DFT results

1. interstitial B at the Σ3 (111)[1-10] symmetric tilt grain boundary in CsCl-type NiAl, segregant areal density 1.76 nm^-2: PBEsol (remark: not checked against measurements) most-stable-site segregation energy, bulk NiAl same-site reference, negative when bound -1.46 eV